Simulation summary

monoclinic gallium sesquioxide by HSE06@PBE => calculated electronic band gap 4.04 eV; vs measured: band gap 4.87 eV (single crystal)
orthorhombic Pd5Al3 [#55] by RPBE => electronic DOS in a window of about ±0.4 eV centered on the Fermi energy 0.324 states/eV per atom
BiSb5Se3Te6 [Cm] by revPBE+D3(BJ) (remark: doubtful: it includes the strain energy of another functional's geometry) => enthalpy of formation -0.21 eV per atom
ZnSb2O4 [P42/mbc], neutral Li interstitial, 28-atom cell, from the pure elements by PBE => formation enthalpy 0.11 eV
trigonal TiCuAl3(11-20) surface [#156], 8.3 Å thick film by PBEsol => specific surface energy 1.46 J/m^2
trigonal ordered Sn0.375Si0.125Ge0.5 [#156], Ge_{Si}× defect, 32-atom simulation cell, with respect to the elemental phases by PBE+D3(BJ) (remark: doubtful: it includes the strain energy of another functional's geometry) => formation enthalpy -0.17 eV
monoclinic RbGaS2 [#15] by r2SCAN0 => calculated electronic band gap 5.19 eV
trigonal Ti3CN2 [#164], Sn_{Ti} defect (next to 6 N), 1 out of 12 by PBE => substitution energy E_sub 6.67 eV